PBE+D3(BJ) gives a nanosheet of rhombohedral Ga2TeSe (R3m) (2 layers thick) (remark: doubtful) an electron affinity (EA) of 3.89 eV.
PBE predicts that a (010) slab of monoclinic HfTiS4 (Pc) (18.6 Å slab) has an electron affinity (EA) of 5.31 eV.
PBEsol predicts that the (100) surface of BaTe3 (P-421m) (4.0 Å film) has an electron affinity (EA) of 3.73 eV.
LDA gives the (010) surface of In5GaAs6 (Cm) (19.5 Å film) an electron affinity (EA) of 4.73 eV.